Calculated properties

Q: What does r2SCAN give for ThCdF6 (No. 225)?
A: The mean atomic volume is 22 Å³/atom.